{"compound": "La2Pd3InSn4", "space_group": "P-4m2", "method": "r²SCAN", "average partial charge on lanthanum by Bader partitioning [e]": 1.56, "average partial charge on palladium by Bader partitioning [e]": -0.96, "average partial charge on indium by Bader partitioning [e]": 0.09, "average partial charge on tin by Bader partitioning [e]": -0.08}
{"compound": "cubic CaNi7O12", "space_group": "Im-3", "method": "r2SCAN+U", "average partial charge on calcium by Bader partitioning [e]": 1.62, "average partial charge on nickel by Bader partitioning [e]": 1.49, "average partial charge on oxygen by Bader partitioning [e]": -1.01}
{"compound": "orthorhombic Rh3BiTe", "space_group": "Pmc21", "method": "r²SCAN", "average partial charge on rhodium by Bader partitioning [e]": -0.29, "average partial charge on bismuth by Bader partitioning [e]": 0.59, "average partial charge on tellurium by Bader partitioning [e]": 0.28}
{"compound": "monoclinic BaAu11Al", "space_group": "C2/m", "method": "r²SCAN", "average partial charge on barium by Bader partitioning [e]": 1.41, "average partial charge on gold by Bader partitioning [e]": -0.31, "average partial charge on aluminum by Bader partitioning [e]": 1.96}
{"compound": "LaPdPtGa", "space_group": "P-3m1", "method": "r²SCAN", "average partial charge on lanthanum by Bader partitioning [e]": 1.61, "average partial charge on palladium by Bader partitioning [e]": -0.79, "average partial charge on platinum by Bader partitioning [e]": -1.18, "average partial charge on gallium by Bader partitioning [e]": 0.36}
{"compound": "orthorhombic Ag5ZnAl6", "space_group": "Cmmm", "method": "r²SCAN", "average partial charge on silver by Bader partitioning [e]": -0.71, "average partial charge on zinc by Bader partitioning [e]": -0.23, "average partial charge on aluminum by Bader partitioning [e]": 0.63}
{"compound": "rhombohedral CaCd2Cl6", "space_group": "R3", "method": "r2SCAN+rVV10", "average partial charge on calcium by Bader partitioning [e]": 1.60, "average partial charge on cadmium by Bader partitioning [e]": 1.23, "average partial charge on chlorine by Bader partitioning [e]": -0.68}
{"compound": "C24H16Cl4Cu2FeN8", "space_group": "P-1", "method": "r2SCAN+rVV10", "average partial charge on copper by Bader partitioning [e]": 0.66, "average partial charge on iron by Bader partitioning [e]": 1.41, "average partial charge on carbon by Bader partitioning [e]": 0.31, "average partial charge on nitrogen by Bader partitioning [e]": -1.37, "average partial charge on hydrogen by Bader partitioning [e]": 0.10, "average partial charge on chlorine by Bader partitioning [e]": -0.23}
{"compound": "SmGa6", "space_group": "P4/nbm", "method": "r²SCAN", "average partial charge on samarium by Bader partitioning [e]": 1.42, "average partial charge on gallium by Bader partitioning [e]": -0.24}
{"compound": "monoclinic RbKLiI3", "space_group": "C2/m", "method": "r2SCAN+rVV10", "average partial charge on rubidium by Bader partitioning [e]": 0.82, "average partial charge on potassium by Bader partitioning [e]": 0.84, "average partial charge on lithium by Bader partitioning [e]": 0.91, "average partial charge on iodine by Bader partitioning [e]": -0.86}
{"compound": "monoclinic LaEuAu2", "space_group": "P21/m", "method": "r²SCAN", "average partial charge on lanthanum by Bader partitioning [e]": 1.48, "average partial charge on europium by Bader partitioning [e]": 1.29, "average partial charge on gold by Bader partitioning [e]": -1.38}
{"compound": "orthorhombic GdBi3V4O16", "space_group": "C222", "method": "r²SCAN", "average partial charge on gadolinium by Bader partitioning [e]": 2.26, "average partial charge on bismuth by Bader partitioning [e]": 2.16, "average partial charge on vanadium by Bader partitioning [e]": 2.26, "average partial charge on oxygen by Bader partitioning [e]": -1.11}